Computed values

a single Al adatom on bare cubic TaN(100), distorted
functional: transition-state theory on rev-vdW-DF2
remark: the same calculation in r2SCAN+rVV10 missed its lab check on barriers; a soft, vacancy-free slab, unlike the real crystal
adatom hop rate per path along the second-easiest diffusion direction at 25 °C: 29 s⁻¹
adatom hop rate per path along the second-easiest diffusion direction at 100 °C: 5000 s⁻¹
adatom hop rate per path along the second-easiest diffusion direction at 250 °C: 1.8e+06 s⁻¹
adatom hop rate per path along the second-easiest diffusion direction at 400 °C: 4.6e+07 s⁻¹

single adsorbed iridium atom on (110)-oriented copper strained 1.5% in biaxial tension
functional: transition-state theory on r²SCAN+rVV10
remark: not checked against measurements; the adatom is metastable, as it's lower once it enters or rearranges the surface
adatom hop rate per path along the second-easiest diffusion direction at 25 °C: 4e-28 s⁻¹
adatom hop rate per path along the second-easiest diffusion direction at 100 °C: 3.8e-20 s⁻¹
adatom hop rate per path along the second-easiest diffusion direction at 250 °C: 4.7e-11 s⁻¹
adatom hop rate per path along the second-easiest diffusion direction at 400 °C: 5.2e-06 s⁻¹